Computed values

compound, system, theory, remark, result
F-terminated amorphous HfO₂ (6.7 F nm⁻²), "B atom (bonded to 3 Cl, and to O of the surface) of intact adsorbed BCl3, surface coverage 0.84 nm⁻²", HSE06 ΔSCF on r²SCAN+rVV10 geometries, "its lab check passed, but had no case like this; one small patch, and a learned potential made the glass; the surface is metastable, as it has a lower form", "core-level B 1s binding energy (from the vacuum level of the adsorbate-free surface, calibrated to one measured line) 198.53 eV"
clean (101̄0)-oriented AlN surface, "B atom (in B2H6; bonded to 3 H, and to N of the surface) of reacted B2H6 (rearranged), surface coverage 1.08 nm⁻²", r²SCAN ΔSCF on r²SCAN+rVV10 geometries, "its lab check passed, but had no case like this; other products may be lower", "core-level B 1s binding energy (from the vacuum level of the adsorbate-free surface, calibrated to one measured line) 194.89 eV"
"hydroxylated α-Al2O3(0001), with 15.3 bridging OH per nm²", "B atom (in BCl; bonded to Cl, and to 3 O of the surface) of the adsorbed product of the step O-H* + O-BCl2* → (O)2BCl* + HCl (earlier: BCl3 binds at O-H and loses Cl as HCl), coverage 0.73 per nm²", r²SCAN ΔSCF on r²SCAN+rVV10 geometries, "its lab check passed, but had no case like this; the product may have lower forms", "core-level B 1s binding energy (from the vacuum level of the adsorbate-free surface, calibrated to one measured line) 196.65 eV"
bare C54-phase TiSi₂(001), "B atom (bonded to 3 C, and to Si of the surface) of intact adsorbed BMe3, surface coverage 0.64 nm⁻²", RPBE ΔSCF on r²SCAN+rVV10 geometries, "its lab check passed, but had no case like this; the thin slab distorts; the surface is metastable, as it has a lower form; a bond of the surface opens", "core-level B 1s binding energy (from the Fermi level, calibrated to one measured line) 188.77 eV"
clean CoSi₂(111) with the surface stacking sequence Si/Co/Si, "B atom (bonded to 3 H, and to Si and Co of the surface) of intact adsorbed BH3, surface coverage 0.91 nm⁻²", RPBE ΔSCF on r²SCAN+rVV10 geometries, "its lab check passed, but had no case like this", "core-level B 1s binding energy (from the Fermi level, calibrated to one measured line) 187.60 eV"
"Si(100)-(2×1) with every dimer capped by one NH₂ and one H, the NH₂ groups aligned on one side of the row", "B atom (bonded to 3 F, and to N of the surface) of intact adsorbed BF3, surface coverage 0.85 nm⁻²", r²SCAN ΔSCF on r²SCAN+rVV10 geometries, "its lab check passed, but had no case like this", "core-level B 1s binding energy (from the vacuum level of the adsorbate-free surface, calibrated to one measured line) 198.10 eV"